1. the reaction HCHO* → HCO* + H* on Mo(111): rev-vdW-DF2 (remark: this method missed its lab check) Ea from the adsorbed reactant 0.55 eV, ETS relative to the gas-phase reactant -1.65 eV
2. reaction Ru(EtCp)(dmpd)* → Ru(CH3C(CH)CHC(CH2)CH3)(EtCp)* + H* on Ru(0001) precovered with 5.0 H per nm², 1.59 nm² cell, dmpd: 2,4-dimethylpentadienyl: rev-vdW-DF2 (remark: this method missed its lab check on clean surfaces' barriers; the search may have missed a lower arrangement of the layer) Ea from the adsorbed reactant 0.44 eV, transition-state energy relative to that on the clean surface, both referenced to the gas phase 0.12 eV
3. *CH2N → *CH2 + *N over Rh(111): r2SCAN+rVV10//rev-vdW-DF2 (remark: the same calculation in rev-vdW-DF2 missed its lab check; the slab's lower magnetic state isn't used) Ea from the adsorbed reactant 1.57 eV
4. *CH3NHC → *CH3NC + *H over Ir(111): rev-vdW-DF2 (remark: this method missed its lab check) Ea from the adsorbed reactant 1.28 eV